## Y2RuGe2 (C2/m)
r2SCAN+DMFT at 600 K with a fixed double counting, paramagnetic results
calculated paramagnetic-phase band gap from dynamical mean-field theory: 0.0 eV
m*/m_DFT from DMFT: 1.04
γ_DMFT per f.u.: 7.3 mJ/(mol K²)
instantaneous local moment (DFT+DMFT): 1.479 μB
DMFT local moment m_loc on long timescales: 0.06 μB